Q: What does PBE0-D3(BJ)//ωB97X-D3(BJ) give for the pre-reaction adduct for gas-phase formation of MoCl4F and SiCl(OSiH3)3 from MoCl5 and SiF(OSiH3)3 (doublet; second reactant: a molecular model of a fluoride; surface modeled: silica) (remark: not checked against measurements)?
A: The ΔH(298 K) relative to separated reactants is -31.5 kJ mol⁻¹.

Task: estimate the r2SCAN+rVV10 result for a Si atom (bonded to 3 Cl and Si) of intact adsorbed Si2Cl6 on Si3N4 (amorphous, 4.3 NH2 + 4.3 NH per nm²) (coverage 0.86 per nm²) (remark: one small patch, and a learned potential made the glass; the surface is metastable, as it has a lower form).
Answer: shortest Si–Cl bond 2.04 Å, max. Si-Cl bond distance 2.07 Å, bonded Si–Si distance 2.36 Å and height above the topmost non-hydrogen atom of the adsorbate-free surface 1.7 Å